| crystal | case | functional | remark | result |
|---|---|---|---|---|
| clean GaN(10-10) surface | reaction Ga(CH3)3(g) → Ga(CH3)2* + CH3* (dissociative adsorption; Ga(CH3)2 goes to the N atom and CH3 to the Ga atom) at two bonded surface atoms (bare Ga and bare N), 1.32 nm² cell | r2SCAN+rVV10 | - | ZPE(adsorbed state before reaction) − ZPE(separated reactants) 0.04 eV; ZPE correction to the reaction energy, separated reactants → product 0.07 eV |
| bare (010) face of alpha-phase MoO3 | ligand transfer O* + PCl3 → O-PCl2* + Cl*, which hands Cl to a top Mo atom (originally bonded to 6 O), 1.29 nm² cell | r2SCAN+rVV10 | an electron probably moves on adsorption; the adsorbed molecule has all but reacted; the slab may be too thin; the surface has already gained unpaired spins | ZPE correction to E_ads before reaction 0.05 eV |